Calculated properties

HSE run on monoclinic Lu(OH)Cl2 (space group #12) finished: calculated bandgap = 6.71 eV
r2SCAN+rVV10 run on CuS2 (space group Pnnm) finished: calculated bandgap = 0.00 eV [lab value: CuS2 (pyrite, Pa-3): band gap = 0 eV (a metal, no gap)]
GGA-PBE run on LaIr2AlSi (space group I4mm) finished: calculated bandgap = 0.00 eV
HSE run on tetragonal zirconium germanate (space group #88) finished: calculated bandgap = 5.81 eV
r²SCAN run on hexagonal HfCo2OsB2 (space group #191) finished: calculated bandgap = 0.00 eV
r2SCANh run on monoclinic potassium hydrosulfide (space group #11) finished: calculated bandgap = 4.51 eV
HSE run on orthorhombic TlAuHfSe3 (space group #63) finished: calculated bandgap = 0.88 eV
HSEsol run on B2 cesium auride finished: calculated bandgap = 1.05 eV [lab value: optical gap = 2.6 eV (CsCl type, 298 K)]
HSE run on K2Ba2W3O12 (space group P1) finished: calculated bandgap = 6.04 eV
HSE run on rhombohedral praseodymium(III) oxide (space group #167) (remark: 4f levels left out) finished: calculated bandgap = 5.17 eV [lab value: Pr2O3 (hexagonal, P-3m1): band gap = 3.8 eV]
DD-r2SCANH with spin-orbit coupling run on monoclinic Ba2Ta4Se5S3 (space group #8) finished: calculated bandgap = 0.94 eV
HSE run on cubic Sr2HfGeO6 (space group #225) finished: calculated bandgap = 6.43 eV
GGA-PBE run on orthorhombic EuW2B6 (space group #71) finished: calculated bandgap = 0.00 eV
GGA-PBE run on ScRuZn6 (space group Fm-3m) finished: calculated bandgap = 0.00 eV
r2SCAN+U run on monoclinic BeMnSiO4 (space group #9) finished: calculated bandgap = 4.00 eV
GGA-PBE run on tetragonal EuBi2O4Cl (space group #123) finished: calculated bandgap = 0.16 eV